DFT results

trigonal Al₅Ni [P3̄m1], (112̄0) facet, 8.4 Å thick film; DFT (r2SCAN); density of states within about 0.2 eV of the Fermi level: 0.413 states/eV per atom
GeS2 [P42/nmc], Zn substituting for Ge, 1 in 8; HSE06+D3(BJ); calculated widest gap near the Fermi level: 2.076 eV; calculated gap between filled and empty levels: 0.000 eV; vs experiment: undoped GeS2 (phase not stated): band gap = 3.4 eV
orthorhombic Se [C222₁]; rev-vdW-DF2; electron effective mass: 0.92 electron masses
orthorhombic Ga₃In₂AlAs₂Sb₄ [C222]; hybrid DFT (HSE06); formation energy: 0.03 eV per atom